Computed values

r2SCAN, for the best-conducting or the mean polarisation run on orthorhombic SrMgAu [Pnma, no. 62] finished: energy of the first plasmon for the polarisation of highest conductivity or averaged over polarisations = 4.26 eV
r2SCAN+rVV10, for the best-conducting or the mean polarisation run on cubic AuGaSn [P2₁3, no. 198] finished: energy of the first plasmon for the polarisation of highest conductivity or averaged over polarisations = 12.16 eV
r2SCAN+rVV10, for the best-conducting or the mean polarisation run on TiGa2 [I41/amd] (remark: above a zero of ε1 at 1.04 eV that is too damped to count) finished: energy of the first plasmon for the polarisation of highest conductivity or averaged over polarisations = 15.49 eV
r2SCAN, for the best-conducting or the mean polarisation run on tetragonal SrRu₂Sb₂ [I4/mmm, no. 139] (remark: above a zero of ε1 at 1.46 eV that is too damped to count) finished: energy of the first plasmon for the polarisation of highest conductivity or averaged over polarisations = 11.94 eV
r2SCAN+rVV10, for the best-conducting or the mean polarisation run on Li5Cu2Si2 [P-3m1] finished: energy of the first plasmon for the polarisation of highest conductivity or averaged over polarisations = 2.59 eV
PBE, for the best-conducting or the mean polarisation run on hexagonal LiMgGa [P6̄2m, no. 189], wavelength: 250, thickness: 10 finished: energy of the first plasmon for the polarisation of highest conductivity or averaged over polarisations = 11.97 eV
r2SCAN, for the best-conducting or the mean polarisation run on Mg2In [Pnma] finished: energy of the first plasmon for the polarisation of highest conductivity or averaged over polarisations = 11.55 eV
PBEsol, for the best-conducting or the mean polarisation run on trigonal HfNb₈C₈ [P3̄1m, no. 162], wavelength: 633, thickness: 10 (remark: above a zero of ε1 at 0.27 eV that is too damped to count) finished: energy of the first plasmon for the polarisation of highest conductivity or averaged over polarisations = 22.17 eV
r2SCAN+rVV10, for the best-conducting or the mean polarisation run on Ti2GaN [P63/mmc] (remark: above a zero of ε1 at 0.64 eV that is too damped to count) finished: energy of the first plasmon for the polarisation of highest conductivity or averaged over polarisations = 15.92 eV
r2SCAN, for the best-conducting or the mean polarisation run on tetragonal Zr₂Ag₂Al [I4/mmm, no. 139] (remark: above a zero of ε1 at 2.17 eV that is too damped to count) finished: energy of the first plasmon for the polarisation of highest conductivity or averaged over polarisations = 13.27 eV
r2SCAN+rVV10, for the best-conducting or the mean polarisation run on hexagonal Ca₂Pb [P6₃/mmc, no. 194] (remark: above a zero of ε1 at 0.35 eV that is too damped to count) finished: energy of the first plasmon for the polarisation of highest conductivity or averaged over polarisations = 11.61 eV
r2SCAN, for the best-conducting or the mean polarisation run on tetragonal BaOsB [P4/nmm, no. 129], wavelength: 1000, thickness: 10 (remark: above a zero of ε1 at 1.37 eV that is too damped to count) finished: energy of the first plasmon for the polarisation of highest conductivity or averaged over polarisations = 10.79 eV